Calculated properties

An In atom (bonded to 5 O; 3.92 Å from the defect) at interstitial H (charge -1; as H on metal; nearest metals In at 1.8 Å, In at 1.9 Å, In at 2.1 Å, Zn at 3.1 Å and In at 3.4 Å) in amorphous In-Zn oxide (In:Zn = 5:1) was studied in LAK on r2SCAN geometries (remark: such values missed their lab check, which had only other elements; a learned potential made the glass; the structure isn't a minimum in HSE06; usually not the lowest form at this charge), where its C_Q(¹¹⁵In) equals -283 MHz. Within HSE06 on r2SCAN geometries, an In atom (bonded to 4 O; 3.96 Å from the defect) at an O vacancy holding two H (charge 0; as two H on metals; the missing O was bonded to 4 Zn; nearest metals Zn at 1.8 Å, Zn at 2.1 Å, Zn at 2.4 Å, Zn at 2.8 Å and Ga at 3.4 Å) in amorphous 1:3:6 indium-gallium-zinc oxide (remark: such values missed their lab check, which had only other elements; a learned potential made the glass) is found to have a C_Q(¹¹⁵In) of -298 MHz. Within HSE06 on r2SCAN geometries, an In atom (with a share of the trapped electrons; neighbours O at 2.13, 2.18, 2.18 and 2.31 Å; nearest metal In at 2.78 Å; 2.52 Å from the defect) at interstitial H (charge -1; as a hydroxyl; nearest metals In at 2.5 Å, In at 2.5 Å, In at 2.7 Å, Zn at 2.8 Å and In at 2.9 Å) in In-Zn-O in the amorphous phase (In:Zn at. ratio 1:1) (remark: such values missed their lab check, which had only other elements; a learned potential made the glass; it may ionize in a larger cell; metals trap two of the electrons, and in HSE06 such forms are almost never as stable as charge +1) is found to have a C_Q(¹¹⁵In) of -256 MHz and a ηQ of 0.77. An In atom (bonded to 6 O; 2.86 Å from the defect) at interstitial H (charge -1; as H on metal; nearest metals In at 1.8 Å, Zn at 1.9 Å, Zn at 2.1 Å, In at 2.9 Å and In at 2.9 Å) in In-Zn-O in the amorphous phase (In:Zn at. ratio 1:2) was studied in LAK on r2SCAN geometries (remark: such values missed their lab check, which had only other elements; a learned potential made the glass; usually not the lowest form at this charge), where its C_Q(¹¹⁵In) equals -140 MHz. An In atom (bonded to 6 O; 3.62 Å from the defect) at two interstitial H from a split H2 (charge 0; as one H on metal and a hydroxyl; the metals nearest to either H are In at 1.9 Å, In at 2.1 Å, In at 2.6 Å, In at 2.6 Å and In at 3.1 Å) in non-crystalline In2O3 was studied in r2SCAN (remark: such values missed their lab check, which had only other elements; a learned potential made the glass; includes a lasting rearrangement of the glass), where its C_Q(¹¹⁵In) equals -111 MHz and its ηQ equals 0.84. Within r2SCAN, an In atom (bonded to 5 O; 3.16 Å from the defect) at an O vacancy holding one H (charge +1; as H on metal; the missing O was bonded to 1 In, 1 Ga and 1 Zn; nearest metals In at 1.7 Å, Zn at 2.1 Å, Ga at 2.4 Å, In at 3.2 Å and In at 3.4 Å) in amorphous 2:3:1 indium-gallium-zinc oxide (remark: such values missed their lab check, which had only other elements; a learned potential made the glass; includes a lasting rearrangement of the glass; the sign means little, as η is near 1) is found to have a C_Q(¹¹⁵In) of -141 MHz and a ηQ of 0.93. Within r2SCAN, an In atom (bonded to 5 O; 3.97 Å from the defect) at an O vacancy (charge 0; the missing O was bonded to 3 In and 2 Zn; nearest metals In at 1.5 Å, In at 2.3 Å, In at 2.4 Å, Zn at 2.4 Å and Zn at 2.5 Å) in amorphous In-Ga-Zn oxide (In:Ga:Zn = 4:1:1) (remark: such values missed their lab check, which had only other elements; a learned potential made the glass) is found to have a C_Q(¹¹⁵In) of -159 MHz and a ηQ of 0.79. An In atom (bonded to 6 O; 3.66 Å from the defect) at an O vacancy holding two H (charge 0; as two H on metals; the missing O was bonded to 3 In and 1 Ga; nearest metals In at 1.9 Å, In at 2.1 Å, Ga at 2.4 Å, In at 2.5 Å and In at 3.9 Å) in amorphous In-Ga oxide (In:Ga = 1:1) was studied in r2SCAN (remark: such values missed their lab check, which had only other elements; a learned potential made the glass), where its C_Q(¹¹⁵In) equals -81 MHz and its ηQ equals 0.64. Within r2SCAN, an In atom (bonded to 5 O and 1 H; to 6 O without the defect; 2.21 Å from the defect) at an O vacancy holding one H (charge +1; as H on metal; the missing O was bonded to 1 In, 1 Ga and 2 Zn; nearest metals Zn at 1.9 Å, Zn at 1.9 Å, In at 2.2 Å, Ga at 2.5 Å and Ga at 3.6 Å) in amorphous 1:4:1 indium-gallium-zinc oxide (remark: such values missed their lab check, which had only other elements; a learned potential made the glass) is found to have a C_Q(¹¹⁵In) of 258 MHz and a ηQ of 0.44. An In atom (bonded to 6 O at 2.10 to 2.32 Å) in amorphous 3:2:1 indium-gallium-zinc oxide (defect-free, quenched sample 8) was studied in HSE06 on r2SCAN geometries (remark: such values missed their lab check, which had only other elements; a learned potential made the glass), where its C_Q(¹¹⁵In) equals -167 MHz. An In atom (bonded to 6 O at 2.12 to 2.29 Å) in In-Ga-O in the amorphous phase (In:Ga at. ratio 3:1) (defect-free, quenched sample 6) was studied in HSE06 on r2SCAN geometries (remark: such values missed their lab check, which had only other elements; a learned potential made the glass), where its C_Q(¹¹⁵In) equals -175 MHz. An In atom (bonded to 5 O at 2.06 to 2.19 Å) in In-Ga-O in the amorphous phase (In:Ga at. ratio 1:2) (defect-free, quenched sample 5) was studied in r2SCAN (remark: such values missed their lab check, which had only other elements; a learned potential made the glass), where its C_Q(¹¹⁵In) equals -170 MHz and its ηQ equals 0.73. Within r2SCAN, an In atom (bonded to 6 O; 3.80 Å from the defect) at an O vacancy holding one H (charge +1; as H on metal; the missing O was bonded to 2 In and 2 Ga; nearest metals In at 1.9 Å, Ga at 2.0 Å, In at 2.1 Å, Ga at 2.9 Å and Ga at 3.6 Å) in In-Ga-O in the amorphous phase (In:Ga at. ratio 2:1) (remark: such values missed their lab check, which had only other elements; a learned potential made the glass; includes a lasting rearrangement of the glass) is found to have a C_Q(¹¹⁵In) of 214 MHz and a ηQ of 0.15. An In atom (bonded to 6 O; 2.57 Å from the defect) at interstitial H (charge +1; as a hydroxyl; nearest metals In at 2.6 Å, In at 2.6 Å, In at 2.6 Å, Ga at 2.7 Å and In at 2.8 Å) in amorphous In-Ga-Zn oxide (In:Ga:Zn = 3:1:1) was studied in r2SCAN (remark: such values missed their lab check, which had only other elements; a learned potential made the glass; includes a lasting rearrangement of the glass), where its C_Q(¹¹⁵In) equals 242 MHz and its ηQ equals 0.35. An In atom (bonded to 6 O; to 5 O without the defect; 3.96 Å from the defect) at an O vacancy holding one H (charge +1; as H on metal; the missing O was bonded to 2 In and 2 Zn; nearest metals Zn at 2.2 Å, Zn at 2.3 Å, In at 2.3 Å, In at 2.6 Å and In at 3.0 Å) in In-Zn-O in the amorphous phase (In:Zn at. ratio 2:1) was studied in r2SCAN (remark: such values missed their lab check, which had only other elements; a learned potential made the glass), where its C_Q(¹¹⁵In) equals 208 MHz and its ηQ equals 0.72. An In atom (neighbours O at 2.05, 2.11, 2.13, 2.18 and 2.23 Å; nearest metal Zn at 3.22 Å; 2.33 Å from the defect) at an O vacancy (charge +2; the missing O was bonded to 3 In and 1 Ga; nearest metals In at 2.2 Å, In at 2.3 Å, In at 2.5 Å, Ga at 2.6 Å and Ga at 3.1 Å) in amorphous In-Ga-Zn oxide (In:Ga:Zn = 2:1:3) was studied in HSE06 on r2SCAN geometries (remark: such values missed their lab check, which had only other elements; a learned potential made the glass), where its C_Q(¹¹⁵In) equals 200 MHz and its ηQ equals 0.34.